Task: estimate the r2SCAN result for ZnSnF₆ in No. 225.
Answer: shear modulus of elasticity 34.8 GPa and modulus of elasticity in tension 92.6 GPa

Q: What does r2SCAN+rVV10 give for Li₂HgSnSe₄ in No. 121?
A: The shear modulus of elasticity is 14 GPa and the modulus of elasticity in tension is 37 GPa.

Q: What does r2SCAN give for Th₂Al₂C₃ in No. 58?
A: The shear modulus of elasticity is 111 GPa and the modulus of elasticity in tension is 267 GPa.

Q: What does r2SCAN give for Tl₂Sr₂O₅ in No. 36?
A: The shear modulus of elasticity is 35 GPa and the modulus of elasticity in tension is 93 GPa.

Task: estimate the r2SCAN+rVV10 result for La₃SbN₂ in No. 59.
Answer: shear modulus of elasticity 32 GPa and modulus of elasticity in tension 84 GPa

Q: What does r2SCAN give for YGa2 in P6/mmm?
A: The shear modulus of elasticity is 63 GPa and the modulus of elasticity in tension is 151 GPa.

Q: What does r2SCAN give for Ti₃W₂MoB₄ in No. 38?
A: The shear modulus of elasticity is 193 GPa and the modulus of elasticity in tension is 466 GPa.

Q: What does r2SCAN give for Ca₂Ni₅Cu₁₂ in No. 166?
A: The shear modulus of elasticity is 61 GPa and the modulus of elasticity in tension is 158 GPa.

Q: What does r2SCAN give for CaSnN₂ in No. 115 (NSP calculation)?
A: The shear modulus of elasticity is 25.8 GPa and the modulus of elasticity in tension is 72.1 GPa.

Task: estimate the r2SCAN result for HfBe₅ in No. 191.
Answer: shear modulus of elasticity 124 GPa and modulus of elasticity in tension 285 GPa

Task: estimate the r2SCAN result for rutile MgF2 in P42/mnm.
Answer: shear modulus of elasticity 55 GPa and modulus of elasticity in tension 141 GPa
Experimentally, MgF2 (P42/mnm) has a shear modulus of 54.66 GPa (tetragonal) and a Young's modulus of 138.5 GPa (tetragonal).

Q: What does r2SCAN+U give for YMo₁₆O₄₄ in No. 1?
A: The shear modulus of elasticity is 27 GPa and the modulus of elasticity in tension is 65 GPa.

Q: What does r2SCAN give for Ti₂SnO₆ in No. 162?
A: The shear modulus of elasticity is 119 GPa and the modulus of elasticity in tension is 303 GPa.

Task: estimate the r2SCAN+rVV10 result for erniggliite (Tl₂SnAs₂S₆).
Answer: shear modulus of elasticity 19 GPa and modulus of elasticity in tension 48 GPa

Q: What does r2SCAN give for LiCaAlN₂ in No. 14?
A: The shear modulus of elasticity is 97 GPa and the modulus of elasticity in tension is 228 GPa.

Q: What does r2SCAN give for Na₃AlAs₂ in No. 72?
A: The shear modulus of elasticity is 15 GPa and the modulus of elasticity in tension is 38 GPa.

Q: What does r2SCAN give for RbKSiO₃ in No. 40?
A: The shear modulus of elasticity is 21 GPa and the modulus of elasticity in tension is 56 GPa.

Task: estimate the r2SCAN+U result for CaCoGe2O6 in C2/c.
Answer: shear modulus of elasticity 51 GPa and modulus of elasticity in tension 133 GPa

Task: estimate the r2SCAN+U result for Y₂Te₅O₁₃ in No. 2.
Answer: shear modulus of elasticity 28 GPa and modulus of elasticity in tension 68 GPa

Q: What does r2SCAN give for ZrMoN2 in Pnma?
A: The shear modulus of elasticity is 161 GPa and the modulus of elasticity in tension is 407 GPa.

Task: estimate the r2SCAN result for GdH₂ in No. 225.
Answer: shear modulus of elasticity 51 GPa and modulus of elasticity in tension 127 GPa

Task: estimate the r2SCAN result for SrZn(CO3)2 in R-3.
Answer: shear modulus of elasticity 32 GPa and modulus of elasticity in tension 88 GPa

Task: estimate the r2SCAN result for Hf₅BN₄ in No. 87.
Answer: shear modulus of elasticity 181 GPa and modulus of elasticity in tension 440 GPa

Task: estimate the r2SCAN+rVV10 result for BiGeTe₃ in No. 148.
Answer: shear modulus of elasticity 14 GPa and modulus of elasticity in tension 35 GPa